Formula	Space group	Case	Functional	Reciprocal of the direction-averaged inverse hole effective mass [m_0]
GaLaH4F2	I4/mmm, No. 139	at the lattice parameters of LuGaH4F2	EV93	0.532